DFT results

monolayer of GeS isostructural with SnS, at -1% biaxial strain, in a form with no polar shift, on the polar form's lattice; PBEsol (remark: not checked against measurements); total energy with respect to the polar structure: 79.07 meV per 4-atom cell